Simulation summary

F_O in amorphous In-Ga-Zn-O (In:Ga:Zn = 2:1:3), at an O site originally bonded to Zn at 1.89 Å, In at 2.05 Å, In at 2.12 Å, Fermi level at the conduction band minimum, against ½F2 and ½O2 / HSE06 (relaxed in HSE06) (remark: a learned potential made the glass; not checked against measurements; one site in one model; includes a lasting rearrangement of the glass) / energy of formation for charge state -1: 0.32 eV